Simulation summary

## GaN (gallium mononitride), interstitial platinum, total magnetization (μB): 1 for q = +1, 0 for q = 0
HSE06 + one-dimensional multiphonon theory results
remark: other routes probably dominate; depends on where the coupling is taken; such values missed their lab check badly, and real capture can be far faster
direct multiphonon-emission cross section for conduction-band electron capture at 300 K, q = +1: 3.1e-23 cm²
direct multiphonon-emission cross section for conduction-band electron capture at 150 K, q = +1: 2.3e-24 cm²
direct multiphonon-emission cross section for conduction-band electron capture at 450 K, q = +1: 3.4e-22 cm²
electron trapping coefficient at 300 K via direct multiphonon emission, trap charge state +1 prior to capture: 8.1e-16 cm³/s
E_σ for electron capture near 300 K, initial charge state q = +1: 0.14 eV

## beta-trisilicon tetranitride [P6₃/m], nitrogen-site vacancy neighboring a silicon-site vacancy, N site in a shell of 3 Si, mean radius 1.73 Å, charge states -1 and -2 with net moments of 0 μB and 1 μB respectively, the -1 state being metastable
HSE06 + one-dimensional multiphonon theory results
remark: a lower electronic state was found; one charge is never the lowest (negative U); near or past the s-wave limit, so it only shows fast capture; such values missed their lab check badly, and real capture can be far faster
direct non-radiative multiphonon capture cross-section for holes at 300 K, defect initially in charge state -2: 6.2e-14 cm²
direct non-radiative multiphonon capture cross-section for holes at 150 K, defect initially in charge state -2: 1.2e-13 cm²
direct non-radiative multiphonon capture cross-section for holes at 450 K, defect initially in charge state -2: 4.5e-14 cm²
hole capture coefficient C_p at 300 K by direct multiphonon capture, initial charge state -2: 7.2e-07 cm³/s
activation energy of the hole capture cross section near 300 K for charge state -2: -0.02 eV

## monoclinic HfO2 [P21/c], interstitial Ir, net spin 1 μB at charge 0 and 0 μB at charge -1, in a metastable form at charge -1
DD-r2SCAN + one-dimensional multiphonon theory with HSE06 coupling results
remark: one charge is never the lowest (negative U); from an extrapolated curve; near or past the s-wave limit, so it only shows fast capture; such values missed their lab check badly, and real capture can be far faster
direct multiphonon-emission cross section for conduction-band electron capture at 300 K, q = 0: 1.3e-14 cm²

## Si (elemental silicon), interstitial technetium, total magnetization (μB): 1 for q = 0, 2 for q = -1
r2SCAN + one-dimensional multiphonon theory with HSE06 coupling results
remark: other routes probably dominate; such values missed their lab check badly, and real capture can be far faster
direct multiphonon-emission cross section for conduction-band electron capture at 300 K, q = 0: 8.7e-17 cm²

## α-Al2O3 [R-3c], P on Al's site, net spin 1 μB at charge -1 and 0 μB at charge -2
r2SCAN + one-dimensional multiphonon theory with HSE06 coupling results
remark: such values missed their lab check badly, and real capture can be far faster
direct multiphonon-emission cross section for conduction-band electron capture at 300 K, q = -1: 6.5e-18 cm²

## InGaZnO4 [P2/m], Pt on Ga's site, with its cations ordered, net spin 1 μB at charge 0 and 0 μB at charge -1
r2SCAN + one-dimensional multiphonon theory with HSE06 coupling results
remark: from an extrapolated curve; other routes probably dominate; such values missed their lab check badly, and real capture can be far faster
direct non-radiative multiphonon capture cross-section for holes at 300 K, defect initially in charge state -1: 1.5e-16 cm²

## diamond (carbon), copper substitutional, total magnetization (μB): 2 for q = +1, 3 for q = 0
DD-r2SCAN + one-dimensional multiphonon theory with HSE06 coupling results
remark: the spin is unsure; from an extrapolated curve; other routes probably dominate; such values missed their lab check badly, and real capture can be far faster
direct non-radiative multiphonon capture cross-section for holes at 300 K, defect initially in charge state 0: 5.2e-21 cm²

## monoclinic gallia, interstitial nitrogen, total magnetic moment 1 μB for q = 0 and 0 μB for q = -1, metastable configuration at q = 0
DD-r2SCAN + one-dimensional multiphonon theory with HSE06 coupling results
remark: the carrier changes its orbital on the way; the host also self-traps holes; from an extrapolated curve; other routes probably dominate; near or past the s-wave limit, so it only shows fast capture; such values missed their lab check badly, and real capture can be far faster
direct non-radiative multiphonon capture cross-section for holes at 300 K, defect initially in charge state -1: 3.6e-19 cm²

## Ge (germanium), nitrogen substitutional neighboring a silicon substitutional, total magnetization (μB): 1 for q = 0, 0 for q = -1
HISS + one-dimensional multiphonon theory with HSE06 coupling results
remark: from an extrapolated curve; such values missed their lab check badly, and real capture can be far faster
direct multiphonon-emission cross section for conduction-band electron capture at 300 K, q = 0: 1.6e-14 cm²

## 4H-carborundum, substitutional vanadium impurity at the silicon site, quasi-cubic Si site, spin moment 0 μB in charge state +1 and 1 μB in charge state 0
HISS + one-dimensional multiphonon theory with HSE06 coupling results
remark: such values missed their lab check badly, and real capture can be far faster
direct non-radiative multiphonon capture cross-section for holes at 300 K, defect initially in charge state 0: 3.5e-18 cm²

## quartz (silicon(IV) oxide) [P3₂21], substitutional fluorine impurity at the oxygen site, total magnetic moment 1 μB for q = 0 and 0 μB for q = -1, metastable configuration at q = -1
HSE06 + one-dimensional multiphonon theory results
remark: one charge is never the lowest (negative U); near or past the s-wave limit, so it only shows fast capture; such values missed their lab check badly, and real capture can be far faster
direct multiphonon-emission cross section for conduction-band electron capture at 300 K, q = 0: 7.9e-14 cm²
direct multiphonon-emission cross section for conduction-band electron capture at 150 K, q = 0: 1.1e-13 cm²
direct multiphonon-emission cross section for conduction-band electron capture at 450 K, q = 0: 6.3e-14 cm²
electron trapping coefficient at 300 K via direct multiphonon emission, trap charge state 0 prior to capture: 1.3e-06 cm³/s
E_σ for electron capture near 300 K, initial charge state q = 0: -0.01 eV

## ZnO (zinc monoxide), oxygen-site vacancy, total magnetization (μB): 0 for q = +2, 1 for q = +1
r2SCAN + one-dimensional multiphonon theory with HSE06 coupling results
remark: one charge is never the lowest (negative U); from an extrapolated curve; near or past the s-wave limit, so it only shows fast capture; such values missed their lab check badly, and real capture can be far faster
direct multiphonon-emission cross section for conduction-band electron capture at 300 K, q = +2: 2e-13 cm²

## wurtzite AlN [P63mc], Be on Al's site next to a vacancy of Al, net spin 1 μB at charge +1 and 0 μB at charge 0, in a metastable form at charge 0
HISS + one-dimensional multiphonon theory with HSE06 coupling results
remark: the same atoms are lower as another defect; from an extrapolated curve; depends on where the coupling is taken; such values missed their lab check badly, and real capture can be far faster
direct non-radiative multiphonon capture cross-section for holes at 300 K, defect initially in charge state 0: 1.1e-18 cm²

## hexagonal lanthanum(III) oxide, oxygen-site vacancy, O site in a shell of 4 La, mean radius 2.39 Å, charge states +2 and +1 with net moments of 0 μB and 1 μB respectively, the +1 state being metastable
r2SCAN + one-dimensional multiphonon theory with HSE06 coupling results
remark: from an extrapolated curve; other routes probably dominate; such values missed their lab check badly, and real capture can be far faster
direct multiphonon-emission cross section for conduction-band electron capture at 300 K, q = +2: 1.2e-16 cm²

## ordered Hf₀.₅Zr₀.₅O₂ [Pc], oxygen-site vacancy, on the O sublattice with 2 Hf and 2 Zr neighbours, average bond length 2.19 Å, total magnetization 1 μB for q = -1 and 0 μB for q = -2
HSE06 + one-dimensional multiphonon theory results
remark: such values missed their lab check badly, and real capture can be far faster
direct multiphonon-emission cross section for conduction-band electron capture at 300 K, q = -1: 4.3e-17 cm²
direct multiphonon-emission cross section for conduction-band electron capture at 150 K, q = -1: 1e-17 cm²
direct multiphonon-emission cross section for conduction-band electron capture at 450 K, q = -1: 8.6e-17 cm²
electron trapping coefficient at 300 K via direct multiphonon emission, trap charge state -1 prior to capture: 3.7e-10 cm³/s
E_σ for electron capture near 300 K, initial charge state q = -1: 0.05 eV

## monoclinic ZrO2 [P21/c], S on O's site, on the O site with 3 Zr neighbours at a mean 2.09 Å, net spin 1 μB at charge +3 and 0 μB at charge +2, in a metastable form at charge +2
DD-r2SCAN + one-dimensional multiphonon theory with HSE06 coupling results
remark: it has rearranged away from the named sites; one charge is never the lowest (negative U); the host also self-traps holes; the repulsion is overstated; such values missed their lab check badly, and real capture can be far faster
direct non-radiative multiphonon capture cross-section for holes at 300 K, defect initially in charge state +2: 7.8e-20 cm²